First-principles data

compound	space group	case	method	surface energy per unit area [J m-2]
(111)-oriented CRu3Zr surface	Pm-3m	terminated by half a plane of C over ZrRu3	r²SCAN	2.7
(10-10)-oriented GaYZn surface	P6_3/mmc	terminated by half a plane of Y over ZnGa	r²SCAN	1.7
(100)-oriented Se2Y surface	P2_1/c	terminated by half a plane of Se over Y	r²SCAN	0.6
(101)-oriented MgSe2 surface	Pnnm	terminated by Se over Mg	r²SCAN	0.3
Eu3Bi2S4F4	I4/mmm	(001) surface, ending in BiS over S	r2SCAN+rVV10	0.3
(100)-oriented Nb2Se surface	C2/m	terminated by Se over 2 Nb	r²SCAN	1.0
(001)-oriented CaP4 surface	P2_1/c	terminated by half a plane of Ca over P	r²SCAN	0.9
(001)-oriented Pd4Sc5Si6 surface	Immm	terminated by Sc over 2 Pd	r²SCAN	1.8
(100)-oriented LaO9Ta3 surface	Pnma	terminated by Ta2O3 over O	r²SCAN	1.4
(201)-oriented Si2Ta3 surface	P4/mbm	terminated by Si over Ta	r²SCAN	2.2
Cr3S4-type FeTi2S4	C2/m	(001) surface, ending in S over Ti	r²SCAN	0.5
(001)-oriented LiO4SiY surface	P2_1/c	terminated by half a plane of O over O	r²SCAN	1.4
(10-10)-oriented AlC3Nb4 surface	P6_3/mmc	terminated by Nb2AlC2 over Nb4C2	r²SCAN	2.8
(10-12)-oriented Ba3Hf2O9Ti surface	P-3m1	terminated by half a plane of O over Ba3Hf2TiO3	r²SCAN	1.4
(001)-oriented F6In2Si surface	Fmmm	terminated by In over 2 F	r2SCAN+rVV10	0.1
(101)-oriented Hf3NiSb7 surface	Pnma	terminated by Sb over Sb and Sb	r²SCAN	1.0